DFT results

r2SCAN gives CHf2Si (Imm2) a lattice constant a of 3.106 Å, a lattice constant b of 7.551 Å, a lattice constant c of 4.954 Å, a density of 11.35 g/cm³ and a mean distance to the nearest neighbour of 2.242 Å.

PBEsol predicts that CdGeN2 (R3m) (at 12 GPa) has a lattice constant a of 3.187 Å, a lattice constant c of 16.99 Å, a density of 7.105 g/cm³ and a mean distance to the nearest neighbour of 1.893 Å.